DFT results

Q: What does DFT-r2SCAN give for the Al-O pair (Al on Ir's site and O off-centre on a vacant Ir site) in Ir (Fm-3m) (108-site supercell, 2.89 Å apart, on lattice sites 2.72 Å apart, sharing 1 host neighbour, O beside 3 Ir)?
A: The shortest O-Ir distance is 2.00 Å and the displacement of O off the lattice site is 1.09 Å.

Q: What does r2SCAN ΔSCF on r2SCAN+rVV10 geometries give for an F atom (bonded to W; one of 5 alike) of intact adsorbed WF6 on a-Si3N4 surface at coverages of 4.3 nm⁻² for NH2 and 4.3 nm⁻² for NH (adsorption density 0.86 nm⁻²) (remark: not checked against measurements; one small patch, and a learned potential made the glass; the surface is metastable, as it has a lower form; partly dissociated, with a bond stretched by over 18%; less sure, as electrons probably drifted into a level that the hole pulls down)?
A: The core-level F 1s binding-energy shift (relative to F bonded to W in gaseous WF6) is -4.24 eV and the final-state (screening) part of the F 1s shift (relative to F bonded to W in gaseous WF6) is -1.57 eV.

Task: estimate the ωB97M-V/SMD//B3LYP-D4 with no outer waters result for aqueous [Cu(C2H7NO)(OH)(H2O)2]⁺ (square pyramidal, doublet, ligand bound by 1 alcohol OH and 1 amine N, protonated at coordinated alcohol O; ligand, in any protonation state: ethanolamine).
Answer: Wiberg bond order from Cu to the ligand's amine N 0.23, Wiberg bond order from Cu to the ligand's alcohol OH 0.15, Wiberg bond order from Cu to hydroxide 0.33, lowest Wiberg bond order from Cu to water 0.07 and highest Wiberg bond order from Cu to water 0.15

Task: estimate the HISS result for an O vacancy with 2 N in place of 2 O beside it near the interface of amorphous Al2O3 on amorphous InGaZnO4 (2.0 Å into the amorphous Al2O3 from interface 1) (remark: one site in one model; includes a wider rearrangement of the stack; the same calculation in HSE06 missed its lab check).
Answer: transition level above valence band of amorphous InGaZnO4 (+3/+1) 2.14 eV

Task: estimate the ωB97X-D3(BJ) result for gaseous WO2(OEt)2⁻ (doublet, anion of: diethoxodioxotungsten).
Answer: shortest W-O distance (center to ligand) 1.744 Å, longest W-O distance (center to ligand) 1.981 Å, smallest O-W-O angle 85 degrees and largest O-W-O angle 115 degrees

Task: estimate the HSE06 ΔSCF on r2SCAN+rVV10 geometries result for a surface Al atom (bonded to 3 O, and to Cl of the adsorbate; 0.3 Å above the adsorbate-free surface's top heavy atom) beside intact adsorbed SiHCl3 on bare α-Al2O3(0001) (coverage 0.73 per nm²) (remark: its lab check passed, but had no case like this; at best metastable, as a reacted form is lower; a bond of the surface opens).
Answer: core-level Al 2p3/2 binding-energy shift (relative to the substrate's own line) -0.10 eV

Task: estimate the RPBE ΔSCF on r2SCAN+rVV10 geometries result for a C atom (in C3H9Si; bonded to 3 H and Si; one of 3 alike) of the adsorbed product of the step SiMe3(NMe2) → SiMe3* + NMe2* on bare Pd(111) (coverage 0.95 per nm²) (remark: not checked against measurements; the product may have lower forms).
Answer: core-level C 1s binding-energy shift (relative to C bonded to 3 H and Si in gaseous SiMe3(NMe2), after adding the adsorbate-free surface's work function) -1.19 eV

Task: estimate the harmonic transition-state theory on optB88-vdW//rev-vdW-DF2 result for BHF* dissociation to BF* + H* at the (111) surface of platinum (remark: the same calculation in rev-vdW-DF2 missed its lab check on barriers; the saddle is mainly another motion than the bond's breaking).
Answer: log10 of the forward rate constant in s⁻¹ (200 °C) 11.5, log10 of the forward rate constant in s⁻¹ (300 °C) 11.6, log10 of the forward rate constant in s⁻¹ (400 °C) 11.7 and log10 of the backward rate constant in s⁻¹ (300 °C, per site at unit coverages) 1.1

Task: estimate the DFT (LDA) result for polar orthorhombic (Pca21) HfO2 with Cr on 18.8% of the cation sites and compensating vacancies on 4.69% of the O sites (0 GPa, Hf26Cr6O61 quasirandom supercell, single configuration, single domain, 1-axis on the long axis, 3-axis on the polarization vector as defined from cubic fluorite) (remark: not checked against measurements).
Answer: elastic constant C44 83 GPa, elastic constant C55 52 GPa and elastic constant C66 88 GPa

Task: estimate the transition-state theory on optB88-vdW//r2SCAN+rVV10 result for the reaction O-H* + Si(nPr)(OMe)3 → O-Si(nPr)(OMe)2* + MeOH (Si(nPr)(OMe)3 = trimethoxy(propyl)silane) on a-HfO2 slab with 6.7 surface OH per nm² (cell footprint 1.19 nm², gas pressure set to 10 Pa) (remark: r2SCAN+rVV10 missed its lab check on sticking probabilities; one patch of a glass that a learned potential made).
Answer: Arrhenius activation energy of the reaction from the adsorbed state (250 °C) 0.69 eV, log10 of the rate constant of the reaction from the adsorbed state in s⁻¹ (250 °C) 4.3 and log10 of the reaction probability per collision (250 °C) -2.4

Q: What does RPBE + harmonic transition-state theory on rescaled r2SCAN geometries and vibrations give for O hopping between interstitial positions in Zr (P63/mmc) (fastest diffusion direction, nearly isotropic, p(O2) = 1 bar, assuming a dilute solution and no compound formation) (remark: the same calculation in r2SCAN missed its lab check on diffusivities; beyond the dilute limit, so only a formal value)?
A: The log10 of the permeability in atoms/(m s) (100 °C) is 62.8, the log10 of the permeability in atoms/(m s) (400 °C) is 42.8 and the log10 of the permeability in atoms/(m s) (800 °C) is 33.6.

Q: What does r2SCAN+rVV10 give for Hf0.5Zr0.5O2, antipolar o-phase (Pbca), Y on 6.25% of cation sites, 1.56% of O sites vacant for charge compensation and another 3.12% of O sites vacant without compensation (fully relaxed, single Hf15Zr15Y2O61 SQS)?
A: The effective coordination number of Y is 5.9, the mean bond length of Y is 2.250 Å, the effective coordination number of Hf is 6.6, the mean bond length of Hf is 2.130 Å, the effective coordination number of Zr is 6.4 and the mean bond length of Zr is 2.141 Å.

Task: estimate the ωB97M-V//ωB97X-D3(BJ) result for the reactant complex of the gas-phase reaction Al(CH3CH(CH3)O)(CH3)2 + SiF(OH)(OSiH3)2 → Al(OSiF(OSiH3)2)(CH3CH(CH3)O)(CH3) + CH4 (singlet; second reactant: a molecular model of a silanol beside a fluoride; surface modeled: silica) (remark: not checked against measurements).
Answer: enthalpy at 298 K relative to the separated reactants -94.1 kJ/mol

Q: What does LC-ωPBE-D3(BJ)/SMD//B3LYP-D4 give for the Si–Br bond-breaking reaction between the F⁻ anion and SiH3-Br with water as solvent (explicit solvation by 3 further H2O, 1 mol dm⁻³ etchant, by an associative mechanism) (remark: this method missed its lab check)?
A: The Gibbs energy of the reactant complex relative to the separated reactants (25 °C) is 30.8 kJ/mol, the Gibbs energy of the intermediate relative to the separated reactants (adduct, 25 °C) is -25.3 kJ/mol and the Gibbs energy of the product complex relative to the separated reactants (25 °C) is -44.2 kJ/mol.

Task: estimate the rev-vdW-DF2 result for silver incorporated at one Si lattice site 3.0 Å beneath the NiSi2(111) surface (Si-terminated).
Answer: height of Ag above the clean surface's top atoms -2.95 Å, displacement of Ag from the lattice site 0.08 Å, distance from Ag to the nearest Ni 2.53 Å, distance from Ag to the nearest Si 2.67 Å, Bader charge of Ag -0.17 e and largest displacement of a host atom 0.33 Å

Task: estimate the ωB97M-V/SMD//B3LYP-D4 result for the breaking of the Ga-O bond in [Ga(OH)3-OSi(OH)3]⁻ (a model cluster for gallium silicate) by HCl in aqueous solution (explicit solvation by 3 extra waters, 1 molar etchant in preassociated form, bond from metal to entering group formed first) (remark: this method missed its lab check; the metal has fewer neighbors than in many solids, so may react far more easily than its film; the metal may hold too few waters; ωB97M-V's barriers on metals are below measured ones; forms with a further bridge, which can be much lower, were left out).
Answer: Gibbs energy barrier at 25 °C (largest rise from the reactants or any minimum reached first) 43.8 kJ/mol and log10 of the Eyring rate per bond in s⁻¹ (25 °C, 1 mol/L of preassociated etchant) 5.1

Q: What does LAK + Landauer transport give for Mg at the Σ7 (21-30)[0001] symmetric tilt grain boundary in hcp Ru (substituting for Ru, 1.64 solute atoms per nm²) (remark: the same calculation in r2SCAN missed its lab check on pure metals' clean boundaries; may not be converged)?
A: The specific resistance added to the clean boundary's is 0.162 fΩ m², the specific resistance is 0.741 fΩ m², the mean electron reflection probability is 52.1 % and the Landauer conductance per area is 0.7037 ×10¹⁵ S/m².

Task: estimate the DFT-PBEsol result for a (001) superlattice of perovskite SrTiO3 and CaTiO3 (1 and 1 cation planes in turn, stress-free, space group Pmc21, pseudocubic axes a ≤ b) (remark: the same calculation in PBEsol on the r2SCAN+rVV10 structure missed its lab check).
Answer: optical permittivity along a 6.09, optical permittivity along b 6.09 and optical permittivity along c 6.20

Q: What does DFT-r2SCAN give for Mg at the Σ5 (210)[001] symmetric tilt grain boundary in bcc Mo (most stable site, one solute atom per 0.89 nm²)?
A: The shortest Mg-Mo distance from the solute is 2.87 Å, the Bader charge of the Mg solute is 1.56 e and the Voronoi volume of the Mg solute is 19.1 Å³.

Task: estimate the non-spin-polarized r2SCAN+rVV10//rev-vdW-DF2 in VASP result for the reaction H2* → 2 H* on CoSi2(110) (remark: the same calculation in rev-vdW-DF2 missed its lab check; these minima needn't be the lowest).
Answer: forward barrier from the local minimum just before the transition state 0.190 eV and reverse barrier from the local minimum just after the transition state 0.431 eV

Task: estimate the HSE06 on r2SCAN+rVV10 geometries result for wurtzite Al0.75Sc0.25N doped with Hf (6.25% of cation sites), charge-compensated by cation vacancies (2.08% of cation sites) ((0001) film, -3% epitaxial strain, one Al32Sc12Hf3N48 SQS supercell) (remark: this method missed its lab check).
Answer: calculated band gap (counting any defect levels) 3.5 eV

Task: estimate the ωB97M(2)//PBE0-D3(BJ) result for the gas-phase reaction Co(iPr-fmd)2 → Co(iPr-fmd) + iPr-fmd (iPr-fmd: N,N'-diisopropylformamidinato) (remark: not checked against measurements).
Answer: bond dissociation enthalpy at 298 K 396.5 kJ/mol

Task: estimate the r2SCAN-D4//PBE0-D3(BJ) result for the gas-phase reaction Nb(N(CH3)2)5 → NbH(N(CH3)2)4 + CH3NCH2 (remark: the same calculation in ωB97M-V missed its lab check on main-group barriers; the saddle lies below the separated products).
Answer: activation enthalpy at 298 K (one step) 152.7 kJ/mol

Q: What does CCSD(T)//ωB97X-D3(BJ) give for the gas-phase dissociative ionization e⁻ + SiH2(OH) → SiH2⁺ + OH + 2 e⁻ (remark: not checked against measurements)?
A: The thermochemical threshold energy at 0 K is 13.33 eV.